First-principles data

formula; method; result
Fm-3m HfN(100) on F-43m BN(100); r2SCAN+rVV10; "shortest interatomic distance across the interface 2.04 angstrom; interface dipole (ID) -4.32 eV"
tetragonal Y₂BiO₂(001) grown on hexagonal ZnO(112̄0); r2SCAN+rVV10; "shortest interatomic distance across the interface 2.26 angstrom; interface dipole (ID) -0.494 eV"
α-GaF₃(0001) grown on trigonal AlPO₄(0001); r2SCAN+rVV10; shortest interatomic distance across the interface 1.76 angstrom
orthorhombic perovskite SrNbO₃(010) grown on orthorhombic SrZrO₃(010); r2SCAN+rVV10; "shortest interatomic distance across the interface 2.03 angstrom; interface dipole (ID) 1.45 eV"
fcc Cu(111) grown on zircon-type TaBO₄(110); r2SCAN+rVV10; "shortest interatomic distance across the interface 1.99 angstrom; interface dipole (ID) -0.177 eV"
bcc Cr(100) grown on cubic ZnTe(100), lattice match 2; r2SCAN+rVV10; "shortest interatomic distance across the interface 2.61 angstrom; interface dipole (ID) 0.136 eV"
P63/mmc Ho(0001) on Fm-3m SrS(100); r2SCAN+rVV10; "shortest interatomic distance across the interface 2.77 angstrom; interface dipole (ID) 1.36 eV"
Fm-3m NdTe(100) on Fm-3m BaS(100); r2SCAN+rVV10; "shortest interatomic distance across the interface 2.92 angstrom; interface dipole (ID) 1.01 eV"
orthorhombic CoB(001) grown on orthorhombic perovskite GdGaO₃(110); r2SCAN+rVV10; "shortest interatomic distance across the interface 1.37 angstrom; interface dipole (ID) 0.00827 eV"
P6/mmm ScB2(10-11) on I-42d CuBSe2(101); r2SCAN+rVV10; "shortest interatomic distance across the interface 1.99 angstrom; interface dipole (ID) -0.626 eV"
P21/m MoTe2(001) on Fm-3m MgS(100); r2SCAN+rVV10; "shortest interatomic distance across the interface 3.52 angstrom; interface dipole (ID) -0.00950 eV"
I4/mmm In(101) on I-42d CuInSe2(101); r2SCAN+rVV10; "shortest interatomic distance across the interface 2.77 angstrom; interface dipole (ID) -0.906 eV"
Fm-3m LiCl(100) on P-43m Cu3VSe4(100); r2SCAN+rVV10; shortest interatomic distance across the interface 2.21 angstrom
3C-Ag(111) grown on cubic Rb₂S(111); r2SCAN+rVV10; "shortest interatomic distance across the interface 3.28 angstrom; interface dipole (ID) 1.73 eV"
wurtzite-stannite Cu₂HgSiSe₄(010) grown on cubic Si(111); r2SCAN+rVV10; shortest interatomic distance across the interface 2.26 angstrom
hexagonal TaB₂(101̄2) grown on cubic BP(110); r2SCAN+rVV10; "shortest interatomic distance across the interface 1.88 angstrom; interface dipole (ID) -1.15 eV"